{"formula": "pristine RuAl(110)", "case": "surface Ru atom (bonded to 6 Al and 4 Ru, and to Si of the adsorbate; level with the adsorbate-free surface's top heavy atom) beside reacted SiF4 (split into F3Si (on Ru) and F (on Al and Ru)), θ = 1.00 nm⁻²", "xc": "r²SCAN+rVV10", "remark": "other products may be lower", "shortest bond length Ru-Al [Å]": 2.50, "longest bond length Ru-Al [Å]": 2.64, "shortest bond length Ru-Ru [Å]": 2.83, "longest bond length Ru-Ru [Å]": 3.07, "bond length Ru-Si (to the adsorbate) [Å]": 2.33}